Calculated properties

crystal & system & theory & remark & E_TS − E(DB⁰) − E(HF, gas) [eV] \\
\hline
Ge_2O≡Ge dangling bond near the Ge(001)/GeO2 interface & 0.9 Å into the Ge from interface 1, total charge 0, reaction: Ge• + HF → Ge-F + H & r2SCAN+rVV10 & one path at one site in one model; a route with other bond changes is lower; an end point may not be fully relaxed; more than one step, with one saddle converged; not checked against measurements & 1.23 \\
a Ge dangling bond (backed by two Ge and one Si) near the interface of SiO2 on relaxed Si0.25Ge0.75(001) & 0.5 Å into the Si0.25Ge0.75 from interface 2, total charge 0, reaction: Ge• + HF → Ge-F + H & RPBE & one path at one site in one model; a route with other bond changes is lower; not checked against measurements & 1.92 \\